| crystal | system | functional | remark | result |
|---|---|---|---|---|
| non-crystalline SiOCN with 11 atom % H (represented by Si40O40N18C10H14) | reaction Si-O + H2O → Si-OH + H-O of one molecule with one Si-O bond, at one 1.68 Å bond picked for a low transition state, with the attacked Si bonded to 2 O and 2 C, and the leaving O to 2 Si at an angle of 133° to the bond, with the molecule beside it, before it reacts | r2SCAN+rVV10 | the glass is a bond-switching model | Bader effective charge of the Si being attacked 3.03 e; Bader effective charge of the departing O atom -1.64 e; Bader effective charge of the O atom originating from the molecule -1.37 e; transferred-H Bader charge 0.65 e |
| bridged organosilica glass (SiCOH) with 25% CH2 and 75% O bridges (simulated as Si32C16O48H32) | reaction Si-O + H2O → Si-OH + H-O of one molecule with one Si-O bond, at one 1.63 Å bond picked for a low transition state, with the attacked Si bonded to 4 O, and the leaving O to 2 Si at an angle of 134° to the bond, before the molecule comes | r2SCAN+rVV10 | the glass is a bond-switching model | Bader effective charge of the Si being attacked 3.27 e; Bader effective charge of the departing O atom -1.63 e |
| Si30C10O55H30 model of organosilicate glass (SiCOH) with a methyl-to-silicon ratio of 1:3 | reaction Si-O + H2 → Si-H + H-O of one molecule with one Si-O bond, at one 1.62 Å bond picked for a low transition state, with the attacked Si bonded to 4 O, and the leaving O to 2 Si at an angle of 122° to the bond, before the molecule comes | r2SCAN+rVV10 | the glass is a bond-switching model | Bader effective charge of the Si being attacked 3.26 e; Bader effective charge of the departing O atom -1.63 e |
| hydrogenated amorphous silicon carbon nitride (SiCN:H) with 39 at.% H (model composition Si36N22C28H54) | reaction Si-C + CH3OH → Si-OCH3 + H-C of one molecule with one Si-C bond, at one 1.96 Å bond picked for a low transition state, with the attacked Si bonded to 1 N and 3 C, and the leaving C to 1 H and 3 Si at angles of 102°, 111° and 121° to the bond, at the transition state | r2SCAN+rVV10 | the glass is a bond-switching model | Bader effective charge of the Si being attacked 2.84 e; Bader effective charge of the departing C atom -1.88 e; Bader effective charge of the O atom originating from the molecule -1.34 e; transferred-H Bader charge 0.65 e |
| porous organosilicate glass (SiCOH) with a CH3:Si ratio of 2:3 (Si27C18O45H54 model) | reaction Si-O + HF → Si-F + H-O of one molecule with one Si-O bond, at one 1.62 Å bond picked as typical, with the attacked Si bonded to 3 O and 1 C, and the leaving O to 2 Si at an angle of 141° to the bond, before the molecule comes | r2SCAN+rVV10 | the glass is a bond-switching model | Bader effective charge of the Si being attacked 3.15 e; Bader effective charge of the departing O atom -1.64 e |
| amorphous SiO2 with one OH group to six Si (modelled as Si36O75H6) | reaction Si-O + NH3 → Si-NH2 + H-O of one molecule with one Si-O bond, at one 1.61 Å bond picked as typical, with the attacked Si bonded to 4 O, and the leaving O to 2 Si at an angle of 156° to the bond, at the transition state | r2SCAN+rVV10 | the glass is a bond-switching model | Bader effective charge of the Si being attacked 3.23 e; Bader effective charge of the departing O atom -1.52 e; Bader effective charge of the N atom originating from the molecule -1.56 e; transferred-H Bader charge 0.58 e |
| non-crystalline SiBCN with 8 atom % H (represented by Si28B24N54C8H10) | reaction Si-N + HF → Si-F + H-N of one molecule with one Si-N bond, at one 1.74 Å bond picked as typical, with the attacked Si bonded to 4 N, and the leaving N to 1 B and 2 Si at angles of 116° and 121° to the bond, in the product | r2SCAN+rVV10 | the glass is a bond-switching model; other bonds change too; the attacked bond doesn't fully break | Bader effective charge of the Si being attacked 3.15 e; Bader effective charge of the departing N atom -2.08 e; Bader effective charge of the F atom originating from the molecule -0.88 e; transferred-H Bader charge 0.49 e |
| hydrogenated amorphous silicon carbide (SiC:H) with 42% H (modelled as Si40C44H60) | reaction Si-H + HCl → Si-Cl + H2 of one molecule with one Si-H bond, at one 1.48 Å bond picked as typical, with the attacked Si bonded to H at 1.48, C at 1.92, C at 1.93 and C at 2.03 Å, and the leaving H to 1 Si, before the molecule comes | r2SCAN+rVV10 | the glass is a bond-switching model | Bader effective charge of the Si being attacked 2.59 e; Bader effective charge of the departing H atom -0.66 e |
| phosphorus-doped oxide (PSG) with 1 P per 8 Si (Si32P4O74 cell) | reaction Si-O + H2 → Si-H + H-O of one molecule with one Si-O bond, at one 1.62 Å bond picked as typical, with the attacked Si bonded to 4 O, and the leaving O to 2 Si at an angle of 137° to the bond, with the molecule beside it, before it reacts | r2SCAN+rVV10 | the glass is a bond-switching model | Bader effective charge of the Si being attacked 3.26 e; Bader effective charge of the departing O atom -1.63 e; Bader effective charge of the attacking H atom from the molecule -0.06 e; transferred-H Bader charge 0.07 e |
| borophosphosilicate glass (Si28B6P4O75, B:P:Si = 3:2:14) | reaction Si-O + H2O → Si-OH + H-O of one molecule with one Si-O bond, at one 1.65 Å bond picked for a low product, with the attacked Si bonded to 4 O, and the leaving O to 1 P and 1 Si at an angle of 137° to the bond, in the product | r2SCAN+rVV10 | the glass is a bond-switching model | Bader effective charge of the Si being attacked 3.26 e; Bader effective charge of the departing O atom -1.45 e; Bader effective charge of the O atom originating from the molecule -1.46 e; transferred-H Bader charge 0.69 e |
| a-SiO_x with x = 1.75 (simulation cell: Si40O70) | reaction Si-O + HF → Si-F + H-O of one molecule with one Si-O bond, at one 1.63 Å bond picked for a low product, with the attacked Si bonded to 4 O, and the leaving O to 2 Si at an angle of 139° to the bond, at the transition state | r2SCAN+rVV10 | the glass is a bond-switching model | Bader effective charge of the Si being attacked 3.27 e; Bader effective charge of the departing O atom -1.56 e; Bader effective charge of the F atom originating from the molecule -0.79 e; transferred-H Bader charge 0.68 e |
| Si2N2O glass | reaction Si-O + HCl → Si-Cl + H-O of one molecule with one Si-O bond, at one 1.63 Å bond picked for a low transition state, with the attacked Si bonded to 3 O and 1 N, and the leaving O to 2 Si at an angle of 122° to the bond, at the transition state | r2SCAN+rVV10 | a learned potential made the glass; the attacked bond doesn't fully break | Bader effective charge of the Si being attacked 3.15 e; Bader effective charge of the departing O atom -1.56 e; Bader effective charge of the Cl atom originating from the molecule -0.56 e; transferred-H Bader charge 0.53 e |
| SiO2 glass | reaction Si-O + HCl → Si-Cl + H-O of one molecule with one Si-O bond, at one 1.62 Å bond picked for a low transition state, with the attacked Si bonded to 4 O, and the leaving O to 2 Si at an angle of 128° to the bond, in the product | r2SCAN+rVV10 | a learned potential made the glass | Bader effective charge of the Si being attacked 3.19 e; Bader effective charge of the departing O atom -1.48 e; Bader effective charge of the Cl atom originating from the molecule -0.74 e; transferred-H Bader charge 0.67 e |
| fluorosilicate glass (SiOF) with 7% F (modelled as Si36F8O68) | reaction Si-F + NH3 → Si-NH2 + HF of one molecule with one Si-F bond, at one 1.58 Å bond picked for a low transition state, with the attacked Si bonded to F at 1.58, O at 1.60, O at 1.61 and O at 1.62 Å, and the leaving F to Si at 1.58 Å, the 2nd of 2 such, at the transition state | r2SCAN+rVV10 | the glass is a bond-switching model; other bonds change too; the highest of 2 saddles | Bader effective charge of the Si being attacked 3.23 e; Bader effective charge of the departing F atom -0.80 e; Bader effective charge of the N atom originating from the molecule -1.54 e; transferred-H Bader charge 0.62 e |
| Al2SiO5 glass | reaction Si-O + HF → Si-F + H-O of one molecule with one Si-O bond, at one 1.7 Å bond picked as typical, with the attacked Si bonded to 4 O, and the leaving O to 2 Si and 1 Al at angles of 92° and 139° to the bond, at the transition state | r2SCAN+rVV10 | a learned potential made the glass; other bonds change too | Bader effective charge of the Si being attacked 3.24 e; Bader effective charge of the departing O atom -1.58 e; Bader effective charge of the F atom originating from the molecule -0.80 e; transferred-H Bader charge 0.69 e |
| a-SiO_x with x = 1.5 (simulation cell: Si44O66) | reaction Si-O + HF → Si-F + H-O of one molecule with one Si-O bond, at one 1.65 Å bond picked for a low transition state, with the attacked Si bonded to 3 O and 1 Si, and the leaving O to 2 Si at an angle of 136° to the bond, before the molecule comes | r2SCAN+rVV10 | the glass is a bond-switching model | Bader effective charge of the Si being attacked 2.42 e; Bader effective charge of the departing O atom -1.64 e |
| hydrogenated amorphous Si network (H12Si108) in which 10% of the atoms are H | reaction Si-H + H2O → Si-OH + H2 of one molecule with one Si-H bond, at one 1.5 Å bond picked for a low transition state, with the attacked Si bonded to H at 1.50, Si at 2.32, Si at 2.37 and Si at 2.38 Å, and the leaving H to 1 Si, in the product | r2SCAN+rVV10 | a learned potential made the glass | Bader effective charge of the Si being attacked 0.81 e; Bader effective charge of the O atom originating from the molecule -1.44 e |
| amorphous silicon oxycarbide with 9% C and no H (modelled as Si42C10O64) | reaction Si-C + NH3 → Si-NH2 + H-C of one molecule with one Si-C bond, at one 1.89 Å bond picked as typical, with the attacked Si bonded to 3 O and 1 C, and the leaving C to 4 Si at angles of 107°, 114° and 117° to the bond, before the molecule comes | r2SCAN+rVV10 | the glass is a bond-switching model | Bader effective charge of the Si being attacked 3.14 e; Bader effective charge of the departing C atom -2.74 e |
| amorphous Si44N62H26 (a model of SiN:H at 20 at.% H concentration) | reaction Si-N + HF → Si-F + H-N of one molecule with one Si-N bond, at one 1.76 Å bond picked as typical, with the attacked Si bonded to 4 N, and the leaving N to 1 H and 2 Si at angles of 103° and 121° to the bond, at the transition state | r2SCAN+rVV10 | the glass is a bond-switching model; the attacked bond doesn't fully break | Bader effective charge of the Si being attacked 3.08 e; Bader effective charge of the departing N atom -1.89 e; Bader effective charge of the F atom originating from the molecule -0.81 e; transferred-H Bader charge 0.61 e |
| borosilicate glass with an atomic ratio B:Si = 4:15 (modeled as Si30B8O72) | reaction Si-O + HF → Si-F + H-O of one molecule with one Si-O bond, at one 1.63 Å bond picked for a low product, with the attacked Si bonded to 4 O, and the leaving O to 1 B and 1 Si at an angle of 137° to the bond, before the molecule comes | r2SCAN+rVV10 | the glass is a bond-switching model | Bader effective charge of the Si being attacked 3.27 e; Bader effective charge of the departing O atom -1.62 e |